According to HSE, a scandium–fluorine defect pair (Sc_Ga–F_i) in wurtzite GaN (charge 0, spin 1/2, about Cs symmetry, nucleus: Ga with 4 N at 1.94 to 1.95 Å, 4.15 Å from the atom with the most spin, mean of 2 alike) (remark: this charge is never the stable one; the isotropic part lacks core polarization) has a principal ⁶⁹Ga hyperfine value (smallest in size) of 0.26 MHz, a principal ⁶⁹Ga hyperfine value (middle in size) of -4.37 MHz and a principal ⁶⁹Ga hyperfine value (largest in size) of -4.80 MHz.
At the rev-vdW-DF2 level, Mg_2/Si(100)-p(2×2), clean, asymmetric dimers (lowest-lying isomer found, unreacted with the support) (remark: the same calculation in r2SCAN+rVV10 missed its lab check; a cluster fell apart in this method) shows an energy per atom relative to the bulk metal of -0.19 eV and a binding energy per atom against free atoms (positive if bound) of 1.56 eV.
At the harmonic transition-state theory on rev-vdW-DF2 level, scission of a ring bond in cyclo[C(O)CCHCH2CHCCH2CH2]*, yielding CCHCH2CHCCH2CH2CO*, on Pt(111) (remark: this method missed its lab check on barriers) shows a log10 of the forward rate constant in s⁻¹ (200 °C) of 3.3, a log10 of the forward rate constant in s⁻¹ (300 °C) of 5.0, a log10 of the forward rate constant in s⁻¹ (400 °C) of 6.3 and a log10 of the backward rate constant in s⁻¹ (300 °C) of -1.8.
At the RPBE//rev-vdW-DF2 level, the reaction HfCp2(NH)Cl* → HfCp2NCl* + H* on Hf/N-terminated HfN(100) (remark: this method puts whole depositions too far uphill) shows a reaction energy (each species adsorbed separately) of -0.79 eV.
According to GGA-PBEsol, Pca2₁ Hf0.5Zr0.5O2 with 12.5% Y on cation sites, compensated by vacancies on 3.12% of O sites (in-plane cell vectors of the polar phase's (111) plane scaled by 0% biaxial strain, own orientation of lowest energy, one special quasi-random Hf14Zr14Y4O62 cell) (remark: not checked against measurements) has a calculated band gap (counting any defect levels) of 3.8 eV.
According to HSE06 on r2SCAN geometries, an In atom (bonded to 5 O; 3.05 Å from the defect) at an O vacancy (charge +2; the missing O was bonded to 2 In and 1 Zn; nearest metals Zn at 2.2 Å, In at 2.6 Å, In at 2.6 Å, Zn at 2.9 Å and In at 3.1 Å) in In-Ga-Zn oxide (amorphous, 3:1:2 metal atomic ratio) (remark: such values missed their lab check, which had only other elements; a learned potential made the glass) has a quadrupole coupling C_Q of ¹¹⁵In of 216 MHz.
At the HSE level, a scandium–yttrium defect pair (Sc_Zr–Y_Zr) in baddeleyite (ZrO2) (charge -1, spin 1/2, about C1 symmetry, nucleus: Sc with 7 O at 2.08 to 2.28 Å, part of the defect, 2.15 Å from the atom with the most spin) (remark: this charge is never the stable one) shows a net spin on the atom (in its Voronoi cell) of -0.011 electrons, a net s spin on the atom (in its PAW sphere) of -0.001 electrons, a net p spin on the atom (in its PAW sphere) of -0.002 electrons and a net d spin on the atom (in its PAW sphere) of -0.011 electrons.
At the rev-vdW-DF2 level, the band of the rock of CH3 bonded to C (the 2nd highest in wavenumber of 4 such; one mode per cell) at the reacting site before the step O-AlMe(OiPr)* + H2O → O-Al(OH)(OiPr)* + CH4 (earlier: AlMe2(OiPr) monomer binds at O-H and loses Me as CH4) on amorphous InGaZnO4 surface with 6.9 OH groups per nm² (cell covering 1.2 square nanometres) (remark: not checked against measurements; one small patch, and a learned potential made the glass) shows an infrared intensity (per cell, field normal to the surface) of 16 km/mol.
At the ωB97X-D3(BJ) level, gaseous SbH2(NEt2)⁻ (doublet, anion of: (diethylamido)dihydridoantimony) (remark: the ion is at best metastable) shows a highest Hirshfeld spin population on one lone H on the central Sb of 0.10 and a Hirshfeld spin population on the diethylamido ligand of 0.27.
At the harmonic transition-state theory on RPBE//rev-vdW-DF2 level, SiH2Cl2* → SiHCl2* + H* on I-precovered, Si-terminated Mo3Si(110) (5.9 I/nm²) (1.35 nm² of surface per periodic cell) (remark: an adsorbed state may be short-lived; the reactant is unbound in this method, so this means little) shows a log10 of the forward rate constant in s⁻¹ (200 °C) of -9.8, a log10 of the forward rate constant in s⁻¹ (300 °C) of -6.1 and a log10 of the forward rate constant in s⁻¹ (400 °C) of -3.5.
At the r2SCAN+rVV10 level, the reaction Cl* + H* → HCl(g) (recombinative desorption) at two bonded surface atoms (Al-Cl and As-H) on (110) surface of AlAs, otherwise clean (calculated in a cell of 1.36 square nanometers) (remark: its k-points omit Γ, so the gap may be too wide) shows a highest occupied level of the slab (before the step, relative to vacuum) of -5.97 eV, a lowest unoccupied level of the slab (before the step, relative to vacuum) of -4.06 eV and a highest occupied level of the slab (after the step, with any gaseous product gone, relative to vacuum) of -5.81 eV.
At the r²SCAN level, wurtzite Al0.75Sc0.25N with Zn on 2.08% of the cation sites and Hf on 2.08% of the cation sites (stress-free, one quasi-random Al34Sc12HfZnN48 cell, lowest unconstrained path found for polarization reversal in 48 formula units) (remark: not checked against measurements) shows a switching barrier of 68.1 meV per formula unit.
According to PBE0-D3(BJ)/SMD//B3LYP-D4, HF2⁻-induced Ge–Ge cleavage of GeH2(GeH3)-GeH3 in water (cluster model for Ge) (no additional explicit waters, 1 M etchant, direct pathway without adduct formation) (remark: this method missed its lab check; with so few waters the barrier may be far off; ωB97M-V's barriers for Ge and SiGe are far above those from measured etch rates) has a Gibbs energy barrier at 25 °C (largest rise from the reactants or any minimum reached first) of 135.7 kJ/mol and a log10 of the Eyring rate per bond in s⁻¹ (25 °C, 1 mol/L of etchant) of -11.0.
At the r2SCAN+rVV10//rev-vdW-DF2 level, SiH2CH3 adsorbed on Si-terminated TaSi2(10-12) precovered with 9.2 Cl per nm² (1.53 nm² cell) (remark: the same calculation in rev-vdW-DF2 missed its lab check on clean surfaces; the surface itself rearranges; the layer rearranges into a higher form than its reference, and a lower one may exist; an adsorbed state may be short-lived; the layer has a lower arrangement that the search missed; may include a further rebuilding of the surface; the layer is metastable) shows a formation energy (against CH4(g), SiH4(g) and H2(g)) of 0.79 eV and a change in adsorption energy from the clean surface (positive if weaker) of 1.69 eV.
According to r²SCAN, the recoil ejection of HfS from the surface of initially bare monoclinic HfO2(-111), then modified (O replaced by S: 3.1 per nm²) (kick along the outward normal to the group HfS as a whole with ligands that it shared with its neighbours, which has 4 Hf-O, 1 Hf-S and 1 S-Hf bonds to the surface and whose Hf lies 1.48 Å below the highest atom, 1.31 nm² cell at 0 K) has a mean Bader charge of the Hf bonded to it (before the kick) of 2.51 e, a mean Bader charge of the O bonded to it (before the kick) of -1.30 e and a mean Bader charge of the S bonded to it (before the kick) of -1.16 e.
According to r2SCAN-D4//ωB97X-D3(BJ), the reaction of Al(CH3)3 with PH3 to form Al(CH3)2(PH2) and CH4 in the gas phase (remark: the same calculation in ωB97M-V missed its lab check on activation energies) has an activation enthalpy at 298 K (from separated reactants, singlet path) of 55.6 kJ/mol.
At the PBEsol ΔSCF on HSE06 geometries level, a Si atom (bonded to 4 O at 1.58 to 1.80 Å; 2.6 Å from the defect's centre; 3.8 Å into the amorphous SiO2 from the interface) at an O vacancy (charge +2; 5.4 Å into the amorphous SiO2 from the interface) in a stack of SiO2/4H-SiC(1-100) (remark: atoms' shifts narrowly missed their lab check; one small model of the interface; a final state kept from drawing electrons into an empty level; the frozen core made Si's shifts 12% too large in test molecules) shows a core-level Si 2p binding-energy shift (relative to the same atom without the defect) of 2.14 eV, an initial-state part of the Si 2p shift (relative to the same atom without the defect) of 2.31 eV and a final-state (screening) part of the Si 2p shift (relative to the same atom without the defect) of -0.17 eV.
At the ωB97X-D3(BJ) level, an intermediate complex in the gas-phase conversion of RuF5 and Si2Cl6 into Ru(SiCl3)F4 and SiCl3F (quartet, reactive bonds: old Ru-F and new Si-F only) shows a Ru-F distance (bond that the reaction breaks) of 2.22 Å, a Ru-F Mayer bond order (bond that the reaction breaks) of 0.17, a Si-Si distance (bond that the reaction breaks) of 5.71 Å, a Si-Si Mayer bond order (bond that the reaction breaks) of 0.00, a Ru-Si distance (bond that the reaction forms) of 3.46 Å and a Ru-Si Mayer bond order (bond that the reaction forms) of 0.00.
At the r²SCAN level, a magnesium–nitrogen defect pair (Mg_C–N_C) in diamond (C) (most stable geometry for each charge state) shows a lowest principal value of the elastic dipole (positive if it expands the crystal) (charge 0) of 23.2 eV, a middle principal value of the elastic dipole (positive if it expands the crystal) (charge 0) of 31.0 eV and a highest principal value of the elastic dipole (positive if it expands the crystal) (charge 0) of 31.2 eV.
At the r²SCAN level, an O atom (bonded to 4 In; 3.67 Å from the defect) at interstitial H (charge -1; as H on metal; nearest metals In at 1.9 Å, In at 2.0 Å, In at 2.8 Å, In at 3.3 Å and In at 3.6 Å) in amorphous In2O3 (remark: not checked against measurements; a learned potential made the glass; usually not the lowest form at this charge; without the cell's charged background, about 0.2 eV higher per unit of positive charge; with the core hole its sign may differ) shows an initial-state O 1s binding-energy shift (relative to its element's mean in the defect-free film) of -0.24 eV and an initial-state O 1s binding-energy shift (relative to the same atom without the defect) of -0.08 eV.
According to RPBE on r2SCAN geometries, substitutional Zn on the Ni site in amorphous Ni60Nb40 (unweighted average over sites) (remark: not checked against measurements; a learned potential made the glass; only 2 sites gave a value; sites were chosen for an easy hop of the host's atom) has a binding energy to a neighbouring Ni vacancy (positive if they attract) of 0.11 eV and a barrier to hop into a neighbouring Ni vacancy of 0.06 eV.
According to one-shot HSE06 on r2SCAN+rVV10 orbitals and geometries, a free-standing α-Al2O3(0001) slab (corundum, R-3c) with 7 cation layers (indexed on a 4.8 × 4.8 × 13.0 Å cell, 2×2 cell, bare, 2 Mg for Al and 1 O vacancy per 78 Å² cell, dopants in the middle layers) (remark: not checked against measurements) has a solution energy (taking up rock-salt MgO and giving off corundum) of 1.541 eV per Mg.
At the r²SCAN level, InSb (F-43m) with Tl on 3.12% of the In sites (4.5×10²⁰ cm⁻³) (periodic array of neutral dopants, at the undoped r2SCAN+rVV10 lattice, no spin-orbit coupling) (remark: not checked against measurements) shows a band velocity relative to the undoped band's (corrected for the array's band folding, conduction band, at the level that one electron per dopant would reach) of 1, a spectral weight kept by the unfolded band (conduction band, at the level that one electron per dopant would reach) of 97 %, a share of the band on Tl (conduction band, at the level that one electron per dopant would reach) of 4.4 % and a share of the band on the replaced atom before doping (conduction band, at the level that one electron per dopant would reach) of 1.7 %.
At the r2SCAN on PBEsol geometries level, randomly placed Nb atoms on Rh sites in Rh (Fm-3m) (12.0 per 100 lattice sites) shows a rough share of the projected density of states at the Fermi level (on Rh) of 94 % and a rough share of the projected density of states at the Fermi level (on Nb) of 6 %.